DFT results

We ran PBEsol on HSE06 geometries on tungsten substituting for aluminum in AlN (charge 0, spin 3/2, about Cs symmetry, nucleus: Al with 4 N at 1.87 to 1.90 Å, 3.1 Å from the atom with the most spin, mean of 2 alike) (remark: the ground state is unsure; the isotropic part lacks core polarization) and found that its isotropic ²⁷Al HFCC is 9.50 MHz and its ²⁷Al dipolar hyperfine coupling b (A∥ = a_iso + 2b) is 0.71 MHz.